Crystal; Case; Theory; out-of-plane distance of the mass center from the middle plane of the sheet [angstrom]; Lateral dist. from CoM to defect center [angstrom]; Angle between the line from the molecule's N to its O and the normal that points away from the sheet [degrees]; QTAIM charge of the molecule [e]; Nearest guest–sheet O–O distance [angstrom]; Molecular N-O bond length [angstrom]
one NO molecule on free-standing graphene with a six-atom hole (one ring) whose 6 rim atoms are replaced by O; in its physisorption well on the way out; r2SCAN+rVV10; 1.90; 0.01; 179; -0.01; 3.11; 1.158